Ir2VTa3 (Fmm2) / HSE06 / density of states within about 0.2 eV of the Fermi energy 0.627 states/eV per atom
ordered Hf0.25Zr0.75O2 (R-3m) / DSH / computed min. direct gap 6.223 eV
In2Co2Pd3 (C2/m), +3% biaxial strain in the (100) plane, other dimensions held / MVS / degree of spin polarisation around EF -59.03 % / largest atomic spin magnetic moment 2.039 μB
C4H12Br4FeAs (F-43m) / LDA / magnetic moment per atom 0.23 μB per atom
SnCaS2 (P4/nmm), started as Pmn21 / vdW-DF-cx / Debye temperature from elastic constants 334.7 K
BeCaO2 (I-42d) / r²SCAN / atomic volume 10.2 Å3/atom
Pb3Ni2Se5 (Cmmm) / rev-vdW-DF2 / computed energy band gap 0.00 eV
CdHg3Te4 (R3m) / PET-MAD-S 1.6+D3(BJ) (machine-learned potential) / C44 6.95 GPa / isotropic Poisson ratio (VRH) 0.400 / vL (polycrystal) 2.684 km s⁻¹ / vt (polycrystal) 1.097 km s⁻¹ / Debye temperature from elastic constants 113.3 K
BiSbSTe2 (Imm2) / SevenNet-l3i5 (machine-learned potential) / E_form -0.05 eV per atom
GdCsTe2 (P63/mmc) / PBEsol+SOC / hole effective mass (harmonic mean over directions) 0.321 mₑ / largest atomic spin magnetic moment 6.722 μB / maximum absolute m_orb over all atomic sites 0.079 μB
AlLaBi2O6 (P4/mmm) / r²SCAN / ρ_calc 7.824 g/cc / mean NN distance 2.131 angstrom / unit-cell edge length a 5.772 angstrom / lattice constant c 4.331 angstrom / average La-site bond length (6 nearest neighbors) 2.238 angstrom
Ag2AuPt (R-3m), +2.4% uniaxial strain along [0001] / PBEsol / density of states within about 0.2 eV of the Fermi energy 0.338 states/eV per atom / ⟨vF⟩ 9.630 10⁵ m/s / uniaxial normal stress (compression negative) 4.080 GPa
TiMnCl6 (R-3) / LDA / largest atomic spin magnetic moment 4.255 μB
C14H4S12 (P-1) / evGW0@PBEsol / computed energy band gap 2.69 eV
W2TaSe4Te2 (P3m1) / rVV10 / atomic volume 23.9 Å3/atom
TaMo7 (P4/mmm) / PBEsol / atomic volume 15.6 Å3/atom